Formula, Space group, System, Theory, Result
IrRhNi2, "I-4m2, no. 119", -, DFT-r2SCAN, a-axis lattice constant 3.622 Å; cell parameter along the c axis 7.468 Å; density ρ 13.99 g/cm³; average nearest-neighbor distance ⟨d_NN⟩ 2.561 Å; minimum interatomic distance 2.561 Å
GaAl5N4P2, "P3m1, no. 156", -, DFT-r2SCAN, a-axis lattice constant 3.341 Å; cell parameter along the c axis 16.52 Å
TiNb2Sn, "F-43m, no. 216", -, DFT-r2SCAN, a-axis lattice constant 6.633 Å; density ρ 8.021 g/cm³; average nearest-neighbor distance ⟨d_NN⟩ 2.872 Å; minimum interatomic distance 2.872 Å
Ta3W2Ru, "P4/mmm, no. 123", -, DFT-r2SCAN, a-axis lattice constant 3.199 Å; cell parameter along the c axis 9.657 Å
BaAu8Zn4, C2/m, -, DFT-r2SCAN, a-axis lattice constant 10.63 Å; cell parameter along the b axis 9.352 Å; cell parameter along the c axis 5.428 Å
CdSnZnO3, "P2_1/m, no. 11", "lithium dopant on a zinc site (LiZn), on 1 of 4 sublattice sites", r2SCAN+D3(BJ), a-axis lattice constant 5.150 Å; cell parameter along the b axis 4.314 Å; cell parameter along the c axis 7.294 Å; ⟨d⟩ from the doped site to its 5 NNs 2.090 Å; ΔV/V (per-atom volumes) -0.823 %
hexagonal CdSe, -, "beryllium dopant on a cadmium site (BeCd), x_Be = 25%", DFT-HSE06, a-axis lattice constant 4.155 Å; cell parameter along the c axis 6.945 Å; ⟨d⟩ from the doped site to its 4 NNs 2.410 Å; ΔV/V (per-atom volumes) -10.58 %
Rb2PdCl3I, Amm2, -, DFT-HSE06, a-axis lattice constant 4.512 Å; cell parameter along the b axis 11.27 Å; cell parameter along the c axis 10.04 Å; density ρ 3.323 g/cm³; average nearest-neighbor distance ⟨d_NN⟩ 2.674 Å; minimum interatomic distance 2.314 Å